First-principles data

free-standing HfO2 slab (parent phase: tetragonal P42/nmc, orientation: (110), cation layers: 6), indexed on a 3.6 × 3.6 × 5.2 Å cell, with 1 × (O replaced by 2 Cl) on each face per 26 Å² cell by r2SCAN on r2SCAN+rVV10 geometries (remark: not checked against measurements; the film left that phase as it relaxed, and what it became depends on the search) => excess energy per surface area (mean of both faces, relative to the crystal and free HCl and H2O at 0 K) 0.751 J/m², energy relative to the bulk monoclinic (P21/c) phase and free HCl and H2O at 0 K 350.5 meV per cation, magnitude of the difference between its faces' vacuum levels 0.00 eV
freestanding (111)-oriented film of cubic ZrO2 (P-43m, 5 cation layers thick), with 2 H2O taken up on each face per 45 Å² cell by r2SCAN+rVV10 (remark: not checked against measurements; the film left that phase as it relaxed, and what it became depends on the search) => excess energy per surface area (mean of both faces, relative to the crystal and free H2O at 0 K) 0.343 J/m², energy relative to the bulk monoclinic (P21/c) phase and free H2O at 0 K 185.1 meV per cation
unsupported (100) nanosheet comprising 6 cationic layers of orthorhombic Pbcn-Hf0.5Zr0.5O2, indexed on a 4.9 × 5.7 × 5.2 Å cell, Hf and Zr in alternate planes, at -3% biaxial strain, bare by r2SCAN+rVV10 (remark: not checked against measurements; the film left that phase as it relaxed, and what it became depends on the search) => excess energy per surface area (mean of both faces, relative to the equally strained crystal) 1.678 J/m², energy relative to the bulk monoclinic (P21/c) phase without strain 642.6 meV per cation, magnitude of the difference between its faces' vacuum levels 0.00 eV